Formula & Space group & System & Functional & Result \\
\hline
ordered Zr$_{0.5}$Hf$_{0.5}$O$_2$ & P-4m2 & under 12 GPa pressure & PBE & lowest ω$_{opt}$(Γ) (< 0 if imaginary) 124.3 1/cm \\
STeW & R3m & - & PET-OMat-S+D3(BJ) (machine-learned potential) & lowest ω$_{opt}$(Γ) (< 0 if imaginary) 159.1 1/cm \\
PbSbS2Br & C2/m & +2% uniaxial strain along [100], other dimensions held & PBEsol & lowest ω$_{opt}$(Γ) (< 0 if imaginary) 18.32 1/cm; mean high-frequency relative permittivity 10.24; long-wavelength refractive index n$_∞$ averaged over polarisation directions 3.200 \\
L12 Cu3Ag & Pm-3m & -1% biaxial strain in the (001) plane & AM05 & lowest ω$_{opt}$(Γ) (< 0 if imaginary) 146.5 1/cm \\
L10 IrV & P4/mmm & under biaxial strain of +1.5% in the (001) plane, other dimensions fixed & PBE & lowest ω$_{opt}$(Γ) (< 0 if imaginary) 145.6 1/cm \\
TiMoN2 & R-3m & - & PET-OMAD-S (machine-learned potential) & lowest ω$_{opt}$(Γ) (< 0 if imaginary) -72.65 1/cm \\
InNaO$_8$Re$_2$ & I-4 & - & PBEsol & lowest ω$_{opt}$(Γ) (< 0 if imaginary) 36.92 1/cm \\
AlAs$_2$Ga$_2$Sb & P3m1 & [11-20] axis strained uniaxially by -3% & r2SCAN & lowest ω$_{opt}$(Γ) (< 0 if imaginary) 48.19 1/cm \\
Ba$_2$HfSe$_6$Sn & P-3m1 & - & SevenNet-l3i5 (machine-learned potential) & lowest ω$_{opt}$(Γ) (< 0 if imaginary) -45.42 1/cm \\
In2AlAs2Sb & P3m1 & at 2 GPa & PBEsol & lowest ω$_{opt}$(Γ) (< 0 if imaginary) 30.63 1/cm \\
Li2HfO3 & C2/m & - & LDA & lowest ω$_{opt}$(Γ) (< 0 if imaginary) 231.4 1/cm; mean high-frequency relative permittivity 3.801; long-wavelength refractive index n$_∞$ averaged over polarisation directions 1.950 \\
Si-II & - & [110] axis strained uniaxially by +3% & GFN1-xTB (tight binding) & lowest ω$_{opt}$(Γ) (< 0 if imaginary) 123.8 1/cm \\